DFT results

AlBaIrO6(11-20) (P312, #149) (d_slab = 7.6 Å) was studied in TM, where its electron affinity (EA) equals 5.60 eV.
Within r2SCAN+D4, the (11-20) surface of NaLiO2 (P63/mmc) (8.2 Å film) is found to have an electron affinity (EA) of 1.71 eV.
ordered Ge0.5Si0.5O2(001) (P-421m, #113) (d_slab = 5.6 Å) was studied in DFT (r2SCAN), where its electron affinity (EA) equals 4.73 eV.
Within r2SCAN+D3(BJ)-ATM, Cd2CuO8P2(001) (P-1, #2) (d_slab = 19.5 Å) is found to have an electron affinity (EA) of 4.83 eV.
Within HSE12s, AgCl3Sn(0001) (R-3, #148) (d_slab = 12.0 Å) is found to have an electron affinity (EA) of 3.41 eV.
Within hybrid DFT (HSE06), Al3As3Ga3PSb2(010) (Cm, #8) (d_slab = 6.1 Å) is found to have an electron affinity (EA) of 4.68 eV.
Within DFT (PBEsol), the (010) surface of LaInO3 (P21/m) (6.1 Å film) is found to have an electron affinity (EA) of 2.72 eV.
The (001) surface of SrMgGe (Pnma) (8.5 Å film) was studied in hybrid DFT (HSE06), where its electron affinity (EA) equals 2.17 eV.
Within BLYP, a film with its surfaces parallel to the (001) planes of Mg2O3Zn (~13 Å slab cut parallel to {100} of the cubic parent structure, with Cd occupying the outermost Zn sites) is found to have an electron affinity (EA) of 2.10 eV.
The (010) surface of Zr2NiS4 (Cm) (3.6 Å film) was studied in r2SCAN+rVV10, where its electron affinity (EA) equals 4.39 eV.
TlSe-type In0.5Ga0.5Te(100) (d_slab = 4.1 Å) was studied in r2SCAN+rVV10, where its electron affinity (EA) equals 4.43 eV.
HKPd(100) (Cmcm, #63) (d_slab = 13.6 Å) was studied in r2SCAN+SOC, where its electron affinity (EA) equals 2.49 eV.
Within rVV10, a freestanding sheet of F8MgSb2 (C2/m, #12) (2 monolayers) is found to have an electron affinity (EA) of 2.21 eV.
AuSbSrTe3(010) (P21/m, #11) (d_slab = 8.8 Å) was studied in DFT (PBEsol), where its electron affinity (EA) equals 3.77 eV.
Within DFT (PBEsol), Bi2CaLi2Na2(11-20) (R-3m, #166) (d_slab = 4.9 Å) is found to have an electron affinity (EA) of 2.83 eV.
Within HSEsol, AlAsCa2Ge(010) (P21/m, #11) (d_slab = 8.5 Å) is found to have an electron affinity (EA) of 3.00 eV.